Calculated properties

At the r²SCAN+rVV10 level, TmSb (Pm3̄m) shows a wavelength (dip in reflectance) of 630 nm and a reflectance (dip in reflectance) of 25 %. According to r²SCAN+U+rVV10, MnLiK₂Cl₆ (P3̄m1) has a wavelength (dip in reflectance) of 650 nm and a reflectance (dip in reflectance) of 3 %. According to r²SCAN, Al₃AgPt₄La₂ (P4̄m2) has a wavelength (dip in reflectance) of 470 nm and a reflectance (dip in reflectance) of 40 %. According to r²SCAN, Pd₂RhCoAs₂ (P4̄m2) has a wavelength (dip in reflectance) of 440 nm and a reflectance (dip in reflectance) of 44 %. At the r²SCAN+rVV10 level, Co₂NiTe₆ (P3̄1m) shows a wavelength (dip in reflectance) of 670 nm and a reflectance (dip in reflectance) of 53 %. According to r²SCAN, MgBiTeO₆ (P3̄1c) has a wavelength (dip in reflectance) of 390 nm and a reflectance (dip in reflectance) of 7 %. According to r²SCAN, Ti₄PdS₈ (F4̄3m) has a wavelength (dip in reflectance) of 420 nm and a reflectance (dip in reflectance) of 28 %. At the r²SCAN level, AlIrFeV (F4̄3m) shows a wavelength (dip in reflectance) of 520 nm and a reflectance (dip in reflectance) of 52 %. At the r²SCAN level, Zn₂MgSc (Fm3̄m) shows a wavelength (dip in reflectance) of 520 nm and a reflectance (dip in reflectance) of 41 %. According to r²SCAN, AlIr₂TiSr (I4̄m2) has a wavelength (dip in reflectance) of 540 nm and a reflectance (dip in reflectance) of 44 %. At the r²SCAN level, IrLa₂Ca (R3̄m) shows a wavelength (dip in reflectance) of 440 nm and a reflectance (dip in reflectance) of 29 %. According to r²SCAN, GaNiMg (Imma) has a wavelength (dip in reflectance) of 480 nm and a reflectance (dip in reflectance) of 48 %. According to r²SCAN, AlPd₂Mg (P4/mmm) has a wavelength (dip in reflectance) of 430 nm and a reflectance (dip in reflectance) of 29 %. At the r²SCAN level, CuFeZrSc (F4̄3m) shows a wavelength (dip in reflectance) of 440 nm and a reflectance (dip in reflectance) of 40 %. According to r²SCAN, Hf₃Se₄ (C2/m) has a wavelength (dip in reflectance) of 480 nm and a reflectance (dip in reflectance) of 22 %. At the r²SCAN level, PdFe₂ (Fd3̄m) shows a wavelength (dip in reflectance) of 630 nm and a reflectance (dip in reflectance) of 51 %. At the r²SCAN level, Pt₂Pr₃ (R3̄) shows a wavelength (dip in reflectance) of 410 nm and a reflectance (dip in reflectance) of 37 %. At the r²SCAN level, Pt2AgGe4 (C2/m) shows a wavelength (dip in reflectance) of 440 nm and a reflectance (dip in reflectance) of 51 %. At the r²SCAN level, Ti₆KS₈ (P3̄) shows a wavelength (dip in reflectance) of 520 nm and a reflectance (dip in reflectance) of 31 %. According to r²SCAN, Cu₂Ba (P6/mmm) has a wavelength (dip in reflectance) of 530 nm and a reflectance (dip in reflectance) of 47 %. According to r²SCAN, ZnScLa₂O (P4/mmm) has a wavelength (dip in reflectance) of 720 nm and a reflectance (dip in reflectance) of 51 %. At the r²SCAN level, ZnRu₅Si₄ (P4/mmm) shows a wavelength (dip in reflectance) of 570 nm and a reflectance (dip in reflectance) of 36 %. According to r²SCAN, InPd₂Y₂ (Cmmm) has a wavelength (dip in reflectance) of 510 nm and a reflectance (dip in reflectance) of 41 %. According to r²SCAN+rVV10, Ta₂CSb₂ (R3̄m) has a wavelength (dip in reflectance) of 430 nm and a reflectance (dip in reflectance) of 48 %. According to r²SCAN, W₃La₄N₁₀ (I4/mmm) has a wavelength (dip in reflectance) of 740 nm and a reflectance (dip in reflectance) of 33 %. At the r²SCAN level, Au₂RhMn (P4/mmm) shows a wavelength (dip in reflectance) of 410 nm and a reflectance (dip in reflectance) of 56 %. According to r²SCAN+rVV10, Bi₂Y₄AsP (P2/m) has a wavelength (dip in reflectance) of 580 nm and a reflectance (dip in reflectance) of 33 %. At the r²SCAN level, Y7Rh2S2 (Imm2) shows a wavelength (dip in reflectance) of 460 nm and a reflectance (dip in reflectance) of 35 %. At the r²SCAN level, Al₄CoSc₂Ge₂ (I4/mmm) shows a wavelength (dip in reflectance) of 570 nm and a reflectance (dip in reflectance) of 44 %. At the r²SCAN level, Zn₂Rh₃Nb (Cmmm) shows a wavelength (dip in reflectance) of 630 nm and a reflectance (dip in reflectance) of 48 %. At the r²SCAN level, SnAl₅Ca₄Sr (P6̄m2) shows a wavelength (dip in reflectance) of 670 nm and a reflectance (dip in reflectance) of 51 %. According to r²SCAN, AlIr₂Mg₄Si (P6̄m2) has a wavelength (dip in reflectance) of 570 nm and a reflectance (dip in reflectance) of 44 %.